DFT results

Formula	Symmetry	System	Method	Remark	Result
a-Al₂O₃ with a surface OH coverage of 7.2 per nm²	-	reaction C3H9Si* + H2 → C3H10Si + H* at a full inhibitor layer of hexamethyldisilazane (bound by SiMe3(NHSiMe3) + H* → SiC3H9* + SiC3H11N; 2.7 per nm²), 1.11 nm² supercell	r2SCAN+rVV10	one patch of a glass that a learned potential made; the slab has a lower form	Bader charge of the reacting O atom at the transition state -1.56 e; Bader charge of the reacting Si atom at the transition state 2.99 e
F on O's site in amorphous In-Zn oxide (In:Zn = 1:1)	-	at an O site originally bonded to Zn at 1.97 Å, Zn at 1.98 Å, Zn at 2.02 Å, In at 2.21 Å, Fermi level at the conduction band minimum, against ½F2 and ½O2	HISS	a learned potential made the glass; not checked against measurements; one site in one model	formation energy (charge +1) -1.29 eV
amorphous gallium-zinc oxide (5:1 Ga:Zn)	-	hydroxyl's O at interstitial H (charge -1; with two electrons trapped on metals)	HSE06 on r2SCAN geometries	such values missed their lab check; a learned potential made the glass; some sites may ionize in a larger cell; some sites include a lasting rearrangement of the glass; most sites are probably less stable than at charge +1	size of the quadrupole coupling C_Q of ¹⁷O (mean over 8 sites) 7.12 MHz; size of the quadrupole coupling C_Q of ¹⁷O (lowest of 8 sites) 6.30 MHz; size of the quadrupole coupling C_Q of ¹⁷O (highest of 8 sites) 8.01 MHz; scatter (1σ) of the size of the quadrupole coupling C_Q of ¹⁷O (over 8 sites) 0.62 MHz; size of the quadrupole coupling C_Q of ¹⁷O (mean over the 4 sites where it's bonded to 2 Ga) 6.99 MHz; size of the quadrupole coupling C_Q of ¹⁷O (mean over the 3 sites where it's bonded to 1 Ga and 1 Zn) 7.38 MHz
amorphous In-Ga-Zn oxide (In:Ga:Zn = 2:3:1)	-	O atom (neighbours Ga at 1.86 Å (which has 4 O), Ga at 2.04 Å (4 O), Zn at 2.13 Å (4 O), In at 2.20 Å (6 O); 2.71 Å from the defect) at an O vacancy holding two H (charge 0; as two H on metals; the missing O was bonded to 1 In and 2 Ga; nearest metals Ga at 1.8 Å, In at 2.1 Å, Ga at 2.5 Å, Zn at 3.3 Å and Ga at 3.4 Å)	r2SCAN	such values missed their lab check; a learned potential made the glass	quadrupole coupling C_Q of ¹⁷O -2.82 MHz; field-gradient asymmetry η 0.44
single F-for-O substitution in an amorphous oxide with cation composition In:Ga:Zn = 1:1:4	-	charge: +1, species: fluoride, F neighbors: Zn 1.98 Å, In 2.19 Å	r2SCAN	a learned potential made the glass	highest harmonic wavenumber of the defect's atoms, with the host held 394 cm-1; Bader charge of that F -0.80 e
CuZr₂	C2/m	r2SCAN-optimized geometry with lattice parameters b < c < a	r2SCAN with spin–orbit coupling + Boltzmann transport with a constant relaxation time	the same calculation in r2SCAN missed its lab check on Hall coefficients for a constant mean free path; the mean Hall coefficient's sign depends on the scattering that is assumed	ordinary weak-field Hall coefficient at 295 K (negative if electron-like) (averaged over directions) -1.42 ×10⁻¹⁰ m³/C
bare Ru(0001)	-	reaction HfCl4 → HfCl3* + Cl* at a full inhibitor layer of butanoic acid (bound by nPrCOOH → C4H7O2* + ½ H2; 6.3 per nm²), 1.57 nm² cell, gas at 10 Pa	transition-state theory on r2SCAN+rVV10	not checked against measurements; from a constrained structure, not a true saddle; the inhibitors move aside, over an unknown barrier; with estimated vibrations	Arrhenius activation energy of the reaction from the adsorbed state (250 °C) 2.91 eV; log10 of the prefactor of the reaction from the adsorbed state in s⁻¹ (250 °C) 12.0; log10 of the rate constant of the reaction from the adsorbed state in s⁻¹ (250 °C) -16.0; log10 of the reaction probability per collision (250 °C) -30.3
pristine Pt(111)	-	one impact of a neutral 14.3 eV Xe atom, angle to normal: 45°, impact parameters: 0.92 Å and 1.05 Å (two top-layer Pt atoms), slab temperature: 0 K, depth origin: topmost host atom, positive downward	r2SCAN molecular dynamics	one trajectory, not a mean	kinetic energy of the projectile (at 1.3 fs) 14.35 eV; kinetic energy of the projectile (at 16.5 fs) 14.38 eV; kinetic energy of the projectile (at 30.6 fs) 14.42 eV; kinetic energy of the projectile (at 44.8 fs) 14.33 eV; kinetic energy of the projectile (at 59 fs) 13.95 eV; kinetic energy of the projectile (at 73.6 fs) 12.16 eV
N₂H₄ adsorbed on CH₂CHCH₂-precovered Rh(111) with 2.0 CH₂CHCH₂ per nm²	-	surface cell area 1.01 nm²	optB88-vdW//rev-vdW-DF2	the same calculation in rev-vdW-DF2 missed its lab check on clean surfaces	adsorption energy (negative if bound) -1.22 eV; change in adsorption energy from the clean surface (positive if weaker) 0.30 eV
aluminum nitride	-	substitutional sulfur on the nitrogen site	DD-RSH-CAM	a further charge may be stable; this method missed its lab check	highest stable charge 1 e; lowest stable charge 0.00 e
cleavage of the Si–N bond in the silicon nitride model cluster Si(NH₂)₂(OH)-NHSiH₃ by aqueous HF₂⁻ in the presence of NH₄⁺	-	3 additional explicit water molecules, 1 M preassociated etchant, associative pathway	LC-ωPBE-D3(BJ)/SMD//B3LYP-D4	this method missed its lab check	Gibbs energy of the third intermediate relative to the separated reactants (adduct, 25 °C) -44.0 kJ/mol; Gibbs energy of the fourth transition state relative to the separated reactants (H transfer, 25 °C) -22.6 kJ/mol; Gibbs energy of the fourth intermediate relative to the separated reactants (adduct, 25 °C) -24.3 kJ/mol; Gibbs energy of the fifth transition state relative to the separated reactants (H transfer, 25 °C) -14.8 kJ/mol; Gibbs energy of the fifth intermediate relative to the separated reactants (adduct, 25 °C) -16.0 kJ/mol; Gibbs energy of the sixth transition state relative to the separated reactants (Si-N breaks, 25 °C) -0.1 kJ/mol
pristine Mo(110)	-	pinacolborane adsorbed, in-plane cell area 1.12 nm², pressure of the gas 10 Pa	transition-state theory on r2SCAN+rVV10	-	log10 of the equilibrium fractional coverage by the intact molecule, ignoring reactions (250 °C) 0.0
pristine W(110)	-	reaction [C4H9N]H* + HfCp(NMe2)3 → [C4H9N]Hf(C5H5)(NMe2)2* + HNMe2 (HfCp(NMe2)3 = (cyclopentadienyl)tris(dimethylamido)hafnium) at a full inhibitor layer of butylamine (bound by BuNH2 → C4H10N* + ½ H2; 6.1 per nm²), in-plane cell area 1.48 nm², pressure of the gas 10 Pa	transition-state theory on optB88-vdW//r2SCAN+rVV10	not checked against measurements; from a constrained structure, not a true saddle; with estimated vibrations	log10 of the rate constant of the reaction from the adsorbed state in s⁻¹ (250 °C) -112.6
antipolar Pbca phase of Hf₀.₅Zr₀.₅O₂ with Al substituted on 6.25% of the cation sites and 1.56% of the O sites vacant for charge compensation	-	-1% biaxial strain relative to the polar phase's (001) plane, lowest-energy orientation for this phase, one Hf₁₅Zr₁₅Al₂O₆₃ SQS cell	PBEsol	not checked against measurements	shortest edge of the pseudocubic cell 4.964 Å; middle edge of the pseudocubic cell 5.072 Å; longest edge of the pseudocubic cell 5.178 Å
gaseous SiH(NsBu2)	-	name: (di-sec-butylamido)hydridosilicon	r2SCAN-D4//ωB97X-D3(BJ)	not checked against measurements	vertical ionization energy 7.79 eV; adiabatic ionization energy 7.23 eV
the reaction 3 Mo(PF3)6(g) + 2 Si2Cl6(g) → Mo3Si(s) + 3 SiCl4(g) + 18 PF3(g)	-	-	rev-vdW-DF2	this method missed its lab check, putting depositions too far uphill	electronic reaction energy 7.75 eV; reaction free energy with each gas at 1 bar (200 °C) -5.96 eV; reaction free energy with each gas at 1 bar (300 °C) -8.53 eV; reaction free energy with each gas at 1 bar (400 °C) -11.04 eV
scandium trialuminide	Pm3̄m	interstitial argon (Arᵢ) diffusion, at the energy minimum Ar displaces one Al atom and sits on its lattice site	r2SCAN	not checked against measurements; the small cell strains the interstitial, raising its energy	migration barrier for diffusion in three dimensions (without zero-point energy) 1.95 eV; migration barrier for diffusion in three dimensions (with zero-point energy) 1.96 eV
SiCl₂CH₃ dissociation into CH₃ and SiCl₂ on the Ni-terminated (100) surface of δ-Ni₂Si (lattice axes b < a < c)	-	-	r2SCAN+rVV10//rev-vdW-DF2	not checked against measurements	reaction energy (each species adsorbed separately) 0.52 eV
4H-silicon carbide	P6₃mc	substitutional phosphorus on the silicon site neighboring substitutional phosphorus on the carbon site, lowest-energy configuration for each charge state	DD-r2SCAN	the pair may not be bound; not checked against measurements	relaxation volume (charge +2, Fermi level at the valence band top) 9.4 Å³; relaxation volume (charge +2, Fermi level at the conduction band bottom) 10.4 Å³; slope of the formation energy with tensile biaxial strain in the (001) plane (charge +2, Fermi level at the valence band top) -320 meV/%; slope of the formation energy with tensile strain under uniaxial stress along [100] (charge +2, Fermi level at the valence band top, minimum over orientations) -130 meV/%; slope of the formation energy with tensile strain under uniaxial stress along [100] (charge +2, Fermi level at the valence band top, maximum over orientations) -123 meV/%
methylated silica glass (SiCOH) with three Si atoms for every two methyl groups (simulation cell Si₂₇C₁₈O₄₅H₅₄)	-	one HCl molecule, at the migration bottleneck of one glass model, centred 1.96 Å from the nearest atom before gas insertion, tightest contact 1.91 Å from guest H to host O	rev-vdW-DF2 on r2SCAN+rVV10 geometries	not checked against measurements; the glass is a bond-switching model; a lower path may be missing	barrier to permeation (highest point of the easiest path through the glass, relative to the free gas) -0.08 eV; barrier to diffusion (highest point of the easiest path through the glass, relative to the lowest site) 0.33 eV
amorphous In-Ga-Zn-O (In:Ga:Zn = 5:1:6)	-	In atom (bonded to 6 O at 2.06 to 2.33 Å), pristine, quenched model 1	r2SCAN	such values missed their lab check, which had only other elements; a learned potential made the glass	quadrupole coupling C_Q of ¹¹⁵In -179 MHz; field-gradient asymmetry η 0.52
gaseous Ir(SiH3)	-	name: (silyl)iridium	binary-encounter-Bethe (BEB) theory on Hartree-Fock orbitals with an ωB97M-V threshold	not checked against measurements; Hartree-Fock's electronic state may differ from DFT's	peak total electron-impact ionization cross section 11.4 Å²; electron energy at the peak of the ionization cross section 62 eV
underdense amorphous InGaZnO₄ of density 5.24 g/cm³	-	O atom (neighbours Ga at 1.87 Å (which has 4 O), Ga at 1.91 Å (5 O), In at 2.14 Å (4 O); 3.65 Å from the defect) at an O vacancy (charge 0; the missing O was bonded to 2 In and 2 Zn; nearest metals In at 2.1 Å, In at 2.1 Å, Zn at 2.5 Å, Zn at 2.6 Å and Ga at 3.7 Å), 1 eV broadening, energies calibrated against the measured ZnO peak	r2SCAN with a full core hole	such values missed their lab check; a learned potential made the glass; includes a lasting rearrangement of the glass	onset of the O K-edge absorption (where the cross-section reaches 0.25 Mb) 532.17 eV; centroid of the O K-edge absorption (over 528 to 548 eV) 538.79 eV; peak energy of the O K-edge absorption (1st of 2 peaks) 535.3 eV; peak energy of the O K-edge absorption (2nd of 2 peaks) 537.1 eV
zinc-blende AlP	F-43m	C on P's site, charge -1, no free-carrier scattering, 1e20 defects/cm³	r2SCAN + T-matrix and Boltzmann transport	this method missed its lab check on dopants that give free carriers; the defect's scattering is probably a little low	lattice thermal conductivity at 200 K 113 W/(m K); lattice thermal conductivity at 400 K 53.4 W/(m K); lattice thermal conductivity at 600 K 35.4 W/(m K)